r2SCAN meta-GGA gives a neutral gallium-site vacancy (site 2 of 4) in Ga₄N₃P (R3m) (supercell size: 32 atoms) an average DOS within approximately ±0.4 eV of the Fermi level of 0.199 states/eV per atom. DFT (PBEsol) gives Ti₄CuSe₈ (I-4m2) an average DOS within approximately ±0.4 eV of the Fermi level of 0.541 states/eV per atom.